Calculated properties

Crystal & Space group & Case & Method & Remark & Result \\
\hline
amorphous SiO2 of low density & - & reaction Si-O + NH3 → Si-NH2 + H-O of one molecule with one Si-O bond, at one 1.63 Å bond picked for a low transition state and for a low product, with the attacked Si bonded to 4 O, and the leaving O to 2 Si at an angle of 160° to the bond & r2SCAN+rVV10 & this method missed its lab check on reaction energies; the glass is a bond-switching model & energy of the product minus that of the free molecule plus the empty glass -0.17 eV \\
bare, unpassivated (10$\bar{1}$0) AlN & - & surface N atom (bonded to 3 Al, and to C of the adsorbate; level with the adsorbate-free surface's top heavy atom) beside intact adsorbed hexafluorobutadiene, coverage 1.08 per nm² & r2SCAN on r2SCAN+rVV10 geometries & at best metastable, as a reacted form is lower & N Bader charge (ground state) -1.90 e; Q$_{Bader}$ of N (final state, incl. core-hole charge) -1.53 e \\
reaction SiH3N(CH3)2* → N(CH3)2* + SiH3* on Si-terminated Mo3Si(110) precovered with 3.7 N(CH3)2 per nm² & - & 1.35 nm² cell & rev-vdW-DF2 & this method missed its lab check on clean surfaces' barriers; the layer rearranges into a higher form than its reference, and a lower one may exist; the search may have missed a lower arrangement of the layer; any barrier to entering the layer is left out & transition-state level on the energy profile, with the gas-phase reactant as zero 0.09 eV \\
hexagonal Ti$_{2}$AlC & P6$_{3}$/mmc & brittle cleavage parallel to the (10$\bar{1}$0) crystallographic plane, MAX-phase structure, a corrugated cut whose sides interlock by 0.88 Å, with Al outermost on both sides & r2SCAN+rVV10 on r2SCAN geometries & not checked against measurements; r2SCAN probably overstates the clean faces' magnetism & Griffith work of fracture after relaxation in a 1×1 in-plane cell (both fracture surfaces together) 4.62 J/m² \\
In-Ga-O in the amorphous phase (In:Ga at. ratio 1:5) & - & O atom (bonded to 3 Ga; 3.17 Å from the defect) at an O vacancy with one H 3.2 Å away (charge -1; as H on metal; the missing O was bonded to 3 Ga; the metals nearest to the vacant site are Ga at 1.6 Å, In at 1.8 Å, Ga at 2.1 Å, Ga at 3.1 Å and Ga at 3.4 Å) & r²SCAN & not checked against measurements; a learned potential made the glass; metals trap two of the electrons, and in HSE06 such forms are almost never as stable as charge +1; without the cell's charged background, about 0.2 eV higher per unit of positive charge; with the core hole its sign may differ & initial-state contribution to the O 1s binding energy shift from the average over O atoms in the defect-free film -0.02 eV; O 1s binding energy shift in the initial-state approximation, relative to the same atom without the defect -0.08 eV \\
gas-phase dissociation Si(iBu)F3 → SiF3 + iBu & - & - & CCSD(T)//ωB97X-D3(BJ) & not checked against measurements & bond dissociation energy at 0 K 4.25 eV \\
reactant complex of the gas-phase abstraction Pt(MeCp)(CH3)3 + Br → Pt(MeCp)(CH2)(CH3)2 + HBr & - & doublet & PBE0-D3(BJ)//ωB97X-D3(BJ) & not checked against measurements & enthalpy relative to the separated reactants at 298 K -84.0 kJ/mol \\
single Sb adatom on hydroxylated monoclinic HfO2(-111), with 2.3 terminal OH and 2.3 bridging OH per nm² & - & unreacted with the surface & HSE06+D3(BJ)//r2SCAN+rVV10 & the same calculation in r2SCAN+rVV10 missed its lab check & energy released on adsorbing a free atom from vacuum (positive if exothermic) 1.06 eV \\
H diffusion along the Σ13 (431)[$\bar{1}$11] symmetric tilt grain boundary in bcc Mo & - & - & r²SCAN & this method missed its lab check & activation enthalpy of diffusion in the [$\bar{1}$11] direction, including any defect formation enthalpy 0.26 eV; activation enthalpy of diffusion in the [2$\bar{5}$7] direction, including any defect formation enthalpy 0.80 eV; activation energy in the easiest direction minus the bulk value 0.09 eV; E$_{a}$,gb(min) − E$_{a}$,bulk + ΔE$_{seg}$ -0.69 eV \\
diffusion of the pair of substitutional Cl and a vacancy on Ir sites along the Σ3 (111)[1-10] symmetric tilt grain boundary in CsCl-type IrAl & - & - & r²SCAN & not checked against measurements & E$_{seg}$ relative to the same defect in bulk IrAl (negative = bound) -2.84 eV \\
bare, unpassivated (100) TiN & - & surface Ti atom (bonded to 5 N, and to Cl of the adsorbate; level with the adsorbate-free surface's top heavy atom; one of 4 alike) beside the adsorbed product of the step TaCl5 → TaCl4* + Cl*, coverage 0.86 per nm² & r2SCAN+rVV10 & the product may have lower forms & d$_{min}$(Ti–N) 2.07 angstrom; Ti-N bond length (max) 2.19 angstrom; r(Ti_surf–Cl_ads) 2.54 angstrom \\
gaseous Pt(CO)2(NH3) & - & name: amminedicarbonylplatinum & binary-encounter-Bethe (BEB) theory on G0W0 levels//ωB97X-D3(BJ) & not checked against measurements & maximum total EI cross section 17.4 Å²; peak position of the electron-impact ionization cross section 79 eV \\
Ru(0001) with no preadsorbed species & - & band of the symmetric C-H stretch of CH3 bonded to C (2 modes per cell) at the reacting site after the step ZnEt2 → ZnEt* + Et*, 1.0 nm² cell & rev-vdW-DF2 & not checked against measurements; the product may have lower forms & infrared intensity I$_{⊥}$ (per cell, field perpendicular to the surface plane) 18 km/mol \\
the reaction Ir(EtCp)(chd)* → Ir(cyclo[C(CHCH3)CHCHCHCH])(chd)* + H* on Ir(211) precovered with 7.7 NH per nm² & - & 1.82 nm² cell, chd: 1,3-cyclohexadiene & rev-vdW-DF2 & this method missed its lab check on clean surfaces' barriers; it binds differently on the clean surface; the clean surface's value is doubtful & transition-state energy relative to that on the clean surface, both referenced to the gas phase 3.75 eV \\
germanium-I & - & vacancy–Bi complex (Va$_{Ge}$–Bi$_{Ge}$), at the measured lattice, charge -2, spin 1/2, about Cs symmetry, nucleus: Ge with 3 Ge at 2.44 to 2.45 Å and 1 Bi at 2.73 Å, 4.62 Å from the atom with the most spin, mean of 2 alike & DD-PBE0 on HSE06 geometries & probably depends on the cell's size; sensitive to the k-mesh & Voronoi atomic spin population ρ 0.019 electrons \\
cubic Al$_{8}$SbAs$_{7}$ & F$\bar{4}$3m & Mg interstitial (Mg$_{i}$), an ordered alloy & HSE & - & d$_{min}$(Mg–As), q = +2 2.53 angstrom \\